Computed values

compound; space group; functional; heat of formation [eV per atom]
tetragonal HfZrAg; I4mm, no. 107; RPA@r2SCAN; -0.1
orthorhombic RuCo₇; Pmmm, no. 47; PBEsol; 0.1
rhombohedral Mg₄Rh₂CoAu; R3̄m, no. 166; r2SCAN; -0.4
tetragonal CaRuCuSi₂; I4̄m2, no. 119; OFR2; -0.5